[r²SCAN] LaCu2Ge2 (space group P4/nmm): volume-normalized absorption cross section of a small nanosphere in water (400–700 nm) = 16 μm²/μm³, volume-normalized absorption cross section of a small nanosphere in water (700–1350 nm) = 7.6 μm²/μm³
[r²SCAN] Sc2RuP (space group Amm2, No. 38): number of 3d electrons per scandium atom in filled states = 1.8, occupied Sc 3d band center relative to the Fermi level = -2.17 eV, number of 4d electrons per ruthenium atom in filled states = 7.6, occupied Ru 4d band center relative to the Fermi level = -2.28 eV, number of 3p electrons per phosphorus atom in filled states = 3.9, occupied P 3p band center relative to the Fermi level = -4.04 eV